DFT results

CHGNet 0.3.0 (machine-learned potential) gives LiVO2 (space group P4/mmm) (remark: not the ground state) a volume of 9 Å³ per atom.
PBEsol predicts that Nb5Ti3N8 (space group P2/m) (-3% uniaxial strain along [010]) has a volume of 10 Å³ per atom.